Simulation summary

## CH3NH adsorbed on Sc/Si-terminated ScSi(010) (axes c < a < b)
RPBE//rev-vdW-DF2 results
remark: the same calculation in rev-vdW-DF2 missed its lab check
formation energy (against CH4(g), NH3(g) and H2(g)): 0.29 eV

## Si vacancy near the interface of HfO2/SiO2 on Si0.75Ge0.25(001) strained to Si, 1.7 Å into the Si0.75Ge0.25 from interface 1, the upper (001) face of Si0.75Ge0.25 against SiO2, at a site bonded to 1 Ge + 3 Si, Fermi level at the VBM of Si0.75Ge0.25, against Si
r2SCAN meta-GGA results
remark: one site in one model; a nearby site is lower; a lower state of another sort isn't counted; includes a wider rearrangement of the stack; not converged with the cell's size; an unsure charge correction; not checked against measurements
formation energy (charge -4): 2.62 eV

## AlH2(N(CH3)3) on the Al/Ni-terminated NiAl(110) surface
optB88-vdW//rev-vdW-DF2 results
remark: the same calculation in rev-vdW-DF2 missed its lab check
formation energy (against Al(s), CH4(g), NH3(g) and H2(g)): 0.72 eV

## Ni(tmeda) adsorbed on Ni-terminated δ-Ni2Si(100) (axes b < a < c), tmeda: tetramethylethylenediamine
optB88-vdW//rev-vdW-DF2 results
remark: the same calculation in rev-vdW-DF2 missed its lab check
formation energy (against Ni(s), CH4(g), NH3(g) and H2(g)): 3.12 eV

## Ru(cyclo[CCHCHCHCH]) adsorbed on Ru(0001) precovered with 3.9 N per nm², 1.02 nm² of surface per periodic cell
rev-vdW-DF2 results
remark: this method missed its lab check on clean surfaces; the layer rearranges into a higher form than its reference, and a lower one may exist; the search may have missed a lower arrangement of the layer
formation energy (against Ru(s), CH4(g) and H2(g)): 6.10 eV

## F_O defect in amorphous InGaZnO4 with a low mass density of 5.53 g cm⁻³, O site with Ga–O = 1.85 Å and Zn–O = 1.87, 1.97 Å before defect formation, EF = E_CBM, chemical potentials from ½F2 and ½O2
r2SCAN meta-GGA results
remark: a learned potential made the glass; not checked against measurements; one site in one model
formation energy (charge +1): -1.61 eV

## NiSi(111) slab, Ni/Si-terminated, with adsorbed atomic P
optB88-vdW//rev-vdW-DF2 results
remark: the same calculation in rev-vdW-DF2 missed its lab check
formation energy (against PH3(g) and H2(g)): -1.15 eV

## CH3NHCHC* on Ni(111)
RPBE//rev-vdW-DF2 results
remark: the same calculation in rev-vdW-DF2 missed its lab check
formation energy (against CH4(g), NH3(g) and H2(g)): 4.46 eV

## adsorbed SiCl2N(CH3)2 on Si-terminated tetragonal MoSi2(112)
optB88-vdW//rev-vdW-DF2 results
remark: the same calculation in rev-vdW-DF2 missed its lab check
formation energy (against CH4(g), NH3(g), SiH4(g), HCl(g) and H2(g)): -2.02 eV

## AlH(iPr-amd) adsorbed on Cu(111), iPr-amd: N,N'-diisopropylacetamidinate
optB88-vdW//rev-vdW-DF2 results
remark: the same calculation in rev-vdW-DF2 missed its lab check
formation energy (against Al(s), CH4(g), NH3(g) and H2(g)): 3.98 eV

## V_O near the SiO2/GaN interface on the polar faces of GaN, interface 2 between GaN (N face, (000-1)) and amorphous SiO2, 4.8 Å into the SiO2, 2 Si nearest neighbours, EF at VBM (GaN), with respect to O2 molecules
HISS results
remark: one site in one model; a nearby site is lower; a lower state of another sort isn't counted; not checked against measurements
formation energy (charge +2): 2.56 eV

## Al(N(CH3)2)I adsorbed on Al-terminated γ-TiAl(110)
rev-vdW-DF2 results
remark: this method missed its lab check
formation energy (against Al(s), CH4(g), NH3(g), HI(g) and H2(g)): -1.49 eV

## V_O near the a-HfO2/a-InGa3Zn2O8 interface, d = 4.0 Å from interface 2 into a-InGa3Zn2O8, first shell 1 Ga / 3 In, EF = EV (a-InGa3Zn2O8), μ ref. O2 molecule
HSE06 hybrid DFT results
remark: one site in one model; includes a wider rearrangement of the stack; not converged with the cell's size; a lower structure may be missing; not checked against measurements
formation energy (charge +2): -3.08 eV

## SiH3SiH2 adsorbed on Si-terminated C54-TiSi2(111) precovered with 8.8 Si per nm², 1.36 nm² cell
r2SCAN+rVV10//rev-vdW-DF2 results
remark: the same calculation in rev-vdW-DF2 missed its lab check on clean surfaces
formation energy (against SiH4(g) and H2(g)): -0.71 eV
change in adsorption energy from the clean surface (positive if weaker): -0.18 eV

## N on O's site in amorphous Ga2O3, at an O site originally bonded to Ga at 1.82 Å, Ga at 1.87 Å, Ga at 2.16 Å, Fermi level at the conduction band minimum, against ½N2 and ½O2
HSE06 (relaxed in HSE06) results
remark: a learned potential made the glass; not checked against measurements, and a related check on crystals missed; one site in one model
formation energy (charge +1): 6.18 eV
formation energy (charge 0): 4.64 eV
formation energy (charge -1): 2.82 eV

## CH3C(CH2)CH2 adsorbed on TiN(100) exposing both N and Ti atoms
r2SCAN+rVV10//rev-vdW-DF2 results
remark: the same calculation in rev-vdW-DF2 missed its lab check
formation energy (against CH4(g) and H2(g)): 3.04 eV

## fluorine incorporated in place of oxygen in an amorphous In-Ga-O network (In-to-Ga ratio of 1 to 2), O site with O–Ga bonds of 1.88, 1.91 and 1.95 Å before defect formation, εF at the CBM, μ = ½E(F2) and ½E(O2)
HSE06 (relaxed in HSE06) results
remark: a learned potential made the glass; not checked against measurements; one site in one model
formation energy (charge +1): -0.42 eV

## SiCl adsorbed on Si-terminated CoSi2(111)
r2SCAN+rVV10//rev-vdW-DF2 results
remark: the same calculation in rev-vdW-DF2 missed its lab check
formation energy (against SiH4(g), HCl(g) and H2(g)): -1.78 eV

## SiHBr* on W(110)
RPBE//rev-vdW-DF2 results
remark: the same calculation in rev-vdW-DF2 missed its lab check
formation energy (against SiH4(g), HBr(g) and H2(g)): -2.36 eV

## Ir(cyclo[CCHCHCHCH]) adsorbed on Ir(211)
RPBE//rev-vdW-DF2 results
remark: the same calculation in rev-vdW-DF2 missed its lab check
formation energy (against Ir(s), CH4(g) and H2(g)): 5.99 eV

## HfCl2 adsorbed on Hf/N-terminated HfN(100)
rev-vdW-DF2 results
remark: this method missed its lab check
formation energy (against Hf(s), HCl(g) and H2(g)): -4.24 eV

## SiBr surface species on a NbSi2(10-12) slab with silicon termination
r2SCAN+rVV10//rev-vdW-DF2 results
remark: the same calculation in rev-vdW-DF2 missed its lab check
formation energy (against SiH4(g), HBr(g) and H2(g)): -1.74 eV

## CHOH adsorbed on Mo(110) precovered with 10.7 F per nm², 1.12 nm² cell
RPBE//rev-vdW-DF2 results
remark: the same calculation in rev-vdW-DF2 missed its lab check on clean surfaces; the layer rearranges into a higher form than its reference, and a lower one may exist; the layer has a lower arrangement that the search missed
formation energy (against CH4(g), H2O(g) and H2(g)): 1.89 eV

## CHCHCCH* on Si-terminated IrSi(011) (setting with b < a < c)
r2SCAN+rVV10//rev-vdW-DF2 results
remark: the same calculation in rev-vdW-DF2 missed its lab check
formation energy (against CH4(g) and H2(g)): 4.91 eV

## Ru(CH3CH(CH2)CH3)Cl3 adsorbed on RuAl(100) terminated by a layer of Al atoms
RPBE//rev-vdW-DF2 results
remark: the same calculation in rev-vdW-DF2 missed its lab check
formation energy (against Ru(s), CH4(g), HCl(g) and H2(g)): 0.36 eV

## Si2* on Al-terminated θ-CuAl2(001)
r2SCAN+rVV10//rev-vdW-DF2 results
remark: the same calculation in rev-vdW-DF2 missed its lab check; some starts fell apart, so it may be short-lived
formation energy (against SiH4(g) and H2(g)): -0.12 eV

## CCHCHCHCCHC adsorbed on Rh(111)
RPBE//rev-vdW-DF2 results
remark: the same calculation in rev-vdW-DF2 missed its lab check
formation energy (against CH4(g) and H2(g)): 9.29 eV

## an O vacancy near the interface of amorphous Al2O3 on amorphous In3GaZn2O8, 6.7 Å into the amorphous In3GaZn2O8 from interface 2, at a site bonded to 4 In, Fermi level at the VBM of amorphous In3GaZn2O8, against O2 molecules
HISS results
remark: one site in one model; not checked against measurements
formation energy (charge 0): 2.93 eV

## CHCHCCCH adsorbed on CoSi(100) exposing both Co and Si atoms
RPBE//rev-vdW-DF2 results
remark: the same calculation in rev-vdW-DF2 missed its lab check
formation energy (against CH4(g) and H2(g)): 7.86 eV

## interstitial F in amorphous In-Ga-Zn oxide (In:Ga:Zn = 4:2:3), at a site where it rests at charge -1 as a fluoride ion, with F bonded to Ga at 2.14 Å, In at 2.16 Å, Fermi level at the conduction band minimum, against ½F2
HISS results
remark: a learned potential made the glass; not checked against measurements; one site in one model
formation energy (charge -1): -4.13 eV

## adsorbed SiN(CH3)2 on Si-terminated tetragonal WSi2(112)
r2SCAN+rVV10//rev-vdW-DF2 results
remark: the same calculation in rev-vdW-DF2 missed its lab check
formation energy (against CH4(g), NH3(g), SiH4(g) and H2(g)): 1.11 eV

## V_N near the Si3N4/GaN interface on the polar faces of GaN, interface 1 between GaN (Ga face, (0001)) and amorphous Si3N4, 3.7 Å into the Si3N4, 3 Si nearest neighbours, EF at VBM (GaN), with respect to N2 molecules
HISS results
remark: one site in one model; the defect moves or rebonds away from this site; includes a wider rearrangement of the stack; not checked against measurements
formation energy (charge -1): 3.66 eV